DFT results

* C vacancy with added 3 H near the interface of SiO2 on the polar faces of 4H-SiC, at a depth of 3.8 Å in 4H-SiC, measured from interface 1 between its Si face (0001) and SiO2: HISS (remark: one site in one model; one charge is only metastable; the same calculation in HSE06 missed its lab check) transition level above valence band of 4H-SiC (+2/+1) -0.96 eV